Computed values

monoclinic ZrO2 in P21/c, Fe on Zr's site, charge -2, spin 2, about C1 symmetry, nucleus: O with 3 Zr at 2.11 to 2.21 Å and 1 Fe at 2.24 Å, 2.24 Å from the atom with the most spin, mean of 2 alike by hybrid DFT (HSE06) → principal ¹⁷O hyperfine value (smallest in size) -5.44 MHz, principal ¹⁷O hyperfine value (middle in size) -5.94 MHz, principal ¹⁷O hyperfine value (largest in size) -9.56 MHz, core-polarization part of the isotropic ¹⁷O hyperfine coupling 0.58 MHz